Simulation summary

| Formula | System | Theory | Remark | log10 of the uptake selectivity for Ru(0001) over SiOCH (ratio of rates) at 150 °C | log10 of the uptake selectivity for Ru(0001) over SiOCH (ratio of rates) at 250 °C | log10 of the uptake selectivity for Ru(0001) over SiOCH (ratio of rates) at 350 °C |
|---|---|---|---|---|---|---|
| bare Ru(0001) against SiOCH (modelled by methylated amorphous SiO<sub>2</sub> with 2.8 Si-CH<sub>3</sub> and 1.4 OH per nm²) | initial uptake of bis(cyclopentadienyl)ruthenium after the inhibitor (dimethylamino)trimethylsilane (100 Pa; a layer with a one-molecule gap in each cell wherever it stays, which leaves SiOCH with none), precursor supplied at 10 Pa | transition-state theory on rev-vdW-DF2//r²SCAN+rVV10 (no better than guessing on published processes) | this method missed its lab check on sticking probabilities; first steps on ideal surfaces, not a film's selectivity; one patch of a glass that a learned potential made; the slab may have a lower form; this approach missed its lab check on selectivity; uptake on Ru(0001) may be too high; uptake on SiOCH may be too low | 22.7 | 18.3 | 15.5 |